First-principles data

elementary step *WF → *W + *F on the Si-terminated tetragonal WSi$_{2}$(112) surface by rev-vdW-DF2 => W-F bond length in the transition state (breaking bond) 2.10 Å, imaginary frequency of the transition state (magnitude, rigid slab) 164 cm^-1, net Bader charge of the adsorbate at the transition state -0.51 e, E$_{ZPE}$(TS) − E$_{ZPE}$(IS) -0.02 eV